Computed values

formula & system & method & remark & core-level Zn 2p3/2 binding-energy shift (relative to the substrate's own line) [eV] \\
\hline
(0001)-oriented wurtzite-phase ZnO, surface-hydroxylated to 5.6 bridging OH groups/nm² & surface Zn atom (bonded to 4 O; 1.3 Å below the adsorbate-free surface's top heavy atom; one of 4 alike) beside intact adsorbed HfCp(NMe2)3, adsorbed at an areal density of 0.92/nm² & r2SCAN ΔSCF on r2SCAN+rVV10 geometries & its lab check passed, but had no case like this; the slab has an unscreened polarization field; partly dissociated, with a bond stretched by over 18%; the slab's own field lowers the top's lines by roughly 0.2 eV against the substrate's; a bond of the surface opens; less sure, as electrons probably drifted into a level that the hole pulls down & 0.49 \\